## SrIr2SnSb [P4/nmm]
MGGAC results
density of states within about 0.4 eV of the Fermi level: 0.545 states/eV per atom

## Fr3 Lu2 S6 Y1 [C2/m]
r2SCAN results
hole mass (harmonic mean over directions): 0.592 m_e
shear modulus (Hill average): 28.65 GPa
Young's modulus (Hill average): 71.26 GPa
energy of mixing from FrLuS2 and FrYS2 in the R-3m structure: 0.831 meV/atom
Poisson's ratio (Hill average): 0.244
longitudinal speed of sound in a polycrystal: 3.695 km/s

## VNi3 [P63/mmc], (10-10) surface, 8.5 Å film
HSE06 results
remark: doubtful: it includes the strain energy of another functional's geometry
surface energy: 2.47 J/m2

## Ga2 S2 Te1 [I4_1md], As dopant on a Te site, 1 in 6
PBEsol+D3(BJ) results
net spin moment of the cell: 1 μB
largest spin moment on one atom: 0.296 μB

## Ga1 Mg4 Sn1, film with its surfaces parallel to the (101) planes, about 11 Å thick ({111} on the underlying cubic axes), with Al for the outermost Mg
PBEsol results
mean distance to the nearest neighbour: 2.722 Å
height between the outermost atoms: 8.765 Å
distance from a replaced site to the nearest atom of the rest of the film: 2.608 Å

## Pb1 S1 Sn1 Te1 [Cm]
r2SCAN+rVV10 results
calculated band gap: 0.48 eV

## Ag3 Cd2 Pd3 [Fmmm]
LDA results
density of states within about 0.4 eV of the Fermi level: 0.256 states/eV per atom

## Cu8 Ru1 [I4/mmm]
HSE06 results
calculated band gap: 0.00 eV